Simulation summary

Formula	Space group	Case	Method	Remark	Result	expt.
FeSnPb	Ima2	no spin	rMS-RPBEl	doubtful: it includes the strain energy of another functional's geometry	energy relative to the ferromagnetic start 641.0 meV per Fe atom	-
75R-silicon carbide	-	-	MS-B86bl	-	energy of formation -0.28 eV per atom	SiC (β, cubic, F-43m): formation enthalpy = -65.3 kJ/mol (298 K)
Sn2AuPd	P-3m1	2 GPa	hybrid DFT (HSE06)	-	volume 20.9 Å³ per atom	-
HgCd5SSe5	P3m1	-	DFT (PBEsol)	-	elastic constant C33 84.58 GPa; elastic constant C44 12.65 GPa; median energy of the optical transitions 3.978 eV; Poisson's ratio (Hill average) 0.372; longitudinal speed of sound in a polycrystal 3.509 km/s; transverse speed of sound in a polycrystal 1.586 km/s	-
SnIn2MgO6	P-6m2	-	hybrid DFT (HSE06)	-	computed band gap 1.23 eV	-
MoTa2O8	Cmm2	-	DFT (PBEsol)	-	hole mass (harmonic mean over directions) 2.395 m_e; median energy of the optical transitions 4.924 eV	-
Al5Cu4	P-1	-	DFT (r2SCAN)	-	volume 13.5 Å³ per atom	-
Ti3SiB	Cmcm	4 GPa	DFT (r2SCAN)	-	lattice constant a 3.336 Å; lattice constant b 9.899 Å; lattice constant c 8.366 Å; density 4.388 g/cm³; mean distance to the nearest neighbour 2.260 Å; shortest distance from B to its first shell of neighbours 2.161 Å	-
NiSeO3 (nickel selenite)	Pnma	biaxially strained by -1.5% in the (001) plane	DFT (r2SCAN)	not the ground state	volume 10.7 Å³ per atom	-
VC (vanadium carbide)	Cmcm	-	hybrid DFT (HSE06)	-	density of states within about 0.2 eV of the Fermi level 0.323 states/eV per atom; mean Fermi velocity 6.764 10⁵ m/s	-
In8Co	P-62m	-	PBEsol+SOC	-	computed band gap 0.00 eV	-
PbCuPt2O6	Cmmm	-	PBEsol+SOC	doubtful: the average over energy may be far from the value at the Fermi level itself, and can even change the other way	density of states within about 0.2 eV of the Fermi level 0.514 states/eV per atom	-